First-principles data

r²SCAN gives lithium copper tantalum oxide (Li2CuTaO4) (space group P21/c) a crystal density of 6.38 g/cm³, an energy relative to the most stable decomposition products of 30 meV per atom and a cohesive energy of 5.62 eV per atom.
r²SCAN predicts that BaPd2Sn intermetallic (space group P63/mmc) has a crystal density of 7.48 g/cm³, an energy relative to the most stable decomposition products of 25 meV per atom, a cohesive energy of 4.11 eV per atom and a N(EF) of 0.58 per eV per atom.